DFT results

- Pa2ZrN3 in Immm: DFT-r2SCAN bulk modulus 194 GPa
- CdInAsS in R3m: r2SCAN+rVV10 bulk modulus 61 GPa
- AgBeGaTe3 in Cc: r2SCAN+rVV10 bulk modulus 52 GPa
- CdNa₂ in P6₃/mmc, hexagonal: r2SCAN+rVV10 bulk modulus 14 GPa
- pyrite-type Bi₂Pt: r2SCAN+rVV10 bulk modulus 98 GPa
- Ge₃LaNi₃ in C2/m, monoclinic: DFT-r2SCAN bulk modulus 100 GPa
- Nb₃O₄Ti in Pm3̄n, cubic: DFT-r2SCAN bulk modulus 251 GPa
- Rh5In4Al in C2/m: r2SCAN+rVV10 bulk modulus 185 GPa
- PdSn₂ in Cmce, orthorhombic: DFT-r2SCAN bulk modulus 93 GPa
- Ca₇O₂₄TcTi₈ in Pm, monoclinic: DFT-r2SCAN bulk modulus 170 GPa
- Hf₅N₈RbSc₂ in P6₃/mmc, hexagonal: DFT-r2SCAN bulk modulus 193 GPa
- CsSb₂Sc₂ in I4/mmm, tetragonal: r2SCAN+rVV10 bulk modulus 21 GPa
- Mg13In4Al12 in I-43m: DFT-r2SCAN bulk modulus 55 GPa
- CsCuS₂SeTi in Cmc2₁, orthorhombic: r2SCAN+rVV10 bulk modulus 33 GPa
- Cr₂Li₂O₇ in P2₁/c, monoclinic: r2SCAN+rVV10 bulk modulus 47 GPa
- Os₂Si₂Zr in Pbca, orthorhombic: DFT-r2SCAN bulk modulus 228 GPa